Task: estimate the DFT (r2SCAN) result for the (100) surface of TaNi5 [Cmmm] (9.0 Å film).
Answer: vacuum work function 4.6 eV

Q: What does DFT (r2SCAN) give for a (11-20)-oriented hexagonal Ti4InGeC2 surface [No. 187] (4.6 Å film)?
A: The vacuum work function is 3.6 eV.

Q: What does hybrid DFT (HSE06) give for a (10-10)-oriented slab of Pt (platinum) (about 10 Å thick, with Rh for the outermost Pt)?
A: The vacuum work function is 4.9 eV.

Q: What does hybrid DFT (HSE06) give for a (100) slab of tetragonal magnesium manganese phosphide (MgMnP) [No. 129] (5.6 Å film) (remark: doubtful)?
A: The vacuum work function is 4.2 eV.

Task: estimate the DFT (r2SCAN) result for a (100) slab of tetragonal Y2Pt2Sn intermetallic [No. 127] (11.4 Å film).
Answer: vacuum work function 3.1 eV

Task: estimate the DFT (r2SCAN) result for a (010) slab of orthorhombic TaCo intermetallic [No. 63] (12.4 Å film).
Answer: vacuum work function 3.9 eV

Task: estimate the DFT (r2SCAN) result for the (010) surface of LaNiO3 [C2/c] (8.2 Å film) (remark: doubtful).
Answer: vacuum work function 5.8 eV

Task: estimate the DFT (PBEsol) result for the (101) surface of PdZrAs2 [P4/nmm] (14.2 Å film).
Answer: vacuum work function 4.8 eV

Q: What does BEEF-vdW give for a (100) film of TaW4Mo4 (about 10 Å thick (on the ordered crystal's own axes), with Nb for the outermost Mo)?
A: The vacuum work function is 4.2 eV.

Q: What does SOGGA give for the (100) surface of Pt2CuAl [I4/mmm] (4.0 Å film)?
A: The vacuum work function is 5.1 eV.

Task: estimate the DFT (PBEsol) result for a (10-10)-oriented MAX-phase Mo2GaC surface (13.1 Å film).
Answer: vacuum work function 4.2 eV

Task: estimate the DFT (PBEsol) result for a (110) slab of tetragonal Ca4Mg5Sc intermetallic [No. 123] (5.4 Å film).
Answer: vacuum work function 3.1 eV

Task: estimate the DFT (r2SCAN) result for a (001) slab of monoclinic tantalum vanadium nitride (TaV2N) [No. 12] (11.3 Å film) (remark: doubtful).
Answer: vacuum work function 3.7 eV

Task: estimate the hybrid DFT (HSE06) result for the (100) surface of CaY3Zr2N6 [C2/m] (21.3 Å film).
Answer: vacuum work function 2.3 eV

Task: estimate the r2SCAN+D3(BJ) result for a (010)-oriented monoclinic Sc4CN surface [No. 12] (8.1 Å film).
Answer: vacuum work function 3.1 eV

Task: estimate the TM result for a (100)-oriented monoclinic Hf4ZrC2N3 surface [No. 12] (9.3 Å film).
Answer: vacuum work function 3.9 eV

Task: estimate the DFT (r2SCAN) result for the (10-11) surface of LaY4Al2 [R-3m] (13.5 Å film).
Answer: vacuum work function 3.1 eV

Q: What does hybrid DFT (HSE06) give for a (101) slab of tetragonal RuCu2Al3 intermetallic [No. 123] (14.2 Å film)?
A: The vacuum work function is 4.5 eV.

Q: What does DFT-LDA give for the (110) surface of SrMgGe3 [Cmcm] (8.5 Å film)?
A: The vacuum work function is 3.2 eV.

Task: estimate the DFT (PBEsol) result for a (101) slab of tetragonal Pt2Ag3 intermetallic [No. 139] (8.3 Å film).
Answer: vacuum work function 4.8 eV

Q: What does DFT (r2SCAN) give for a (010)-oriented slab of FeCo5 intermetallic (about 10 Å thick, with Ni for the outermost Co)?
A: The vacuum work function is 4.5 eV.

Task: estimate the DFT-LDA result for a (100) slab of tetragonal iridium rhodium germanide (IrRhGe4) [No. 141] (8.3 Å film).
Answer: vacuum work function 4.9 eV

Q: What does hybrid DFT (HSE06) give for a (110) slab of cubic Ir2ZnAl intermetallic [No. 225] (6.3 Å film)?
A: The vacuum work function is 4.9 eV.

Q: What does hybrid DFT (HSE06) give for a (110) slab of tetragonal Ba4Mg5La intermetallic [No. 123] (8.9 Å film)?
A: The vacuum work function is 2.6 eV.

Task: estimate the DFT (r2SCAN) result for a (010) slab of orthorhombic lanthanum tin germanide (La5Sn2Ge) [No. 55] (19.0 Å film).
Answer: vacuum work function 2.6 eV

Task: estimate the DFT (PBEsol) result for a (100) slab of triclinic Ag3Zn4Al4 intermetallic [No. 2] (14.1 Å film).
Answer: vacuum work function 4.4 eV

Q: What does HISS give for a (100) slab of tetragonal AgCu4Al2 intermetallic [No. 139] (7.5 Å film)?
A: The vacuum work function is 4.0 eV.

Task: estimate the r2SCAN+rVV10 result for a (100) slab of tetragonal FePtCu2 intermetallic [No. 119] (5.5 Å film).
Answer: vacuum work function 4.8 eV

Task: estimate the DFT-LDA result for the (100) surface of YAu2Al2 [I4/mmm] (6.1 Å film).
Answer: vacuum work function 4.2 eV

Task: estimate the DFT (r2SCAN) result for a (100)-oriented slab of TiNi2Al5 intermetallic (about 8 Å thick (on the ordered crystal's own axes)).
Answer: vacuum work function 4.6 eV

Q: What does DFT (r2SCAN) give for the (010) surface of HfCo6Zn5 [Cmmm] (18.2 Å film) (remark: doubtful: the cells may be in different spin or electronic states, so their differences needn't come from the stated change)?
A: The vacuum work function is 4.7 eV.

Q: What does DFT (PBEsol) give for the (11-20) surface of AgIn3 [P-6m2] (8.1 Å film) (remark: doubtful: the cells may differ in a second way, such as a distortion that only some of them made, so their differences needn't come from the stated change)?
A: The vacuum work function is 4.0 eV.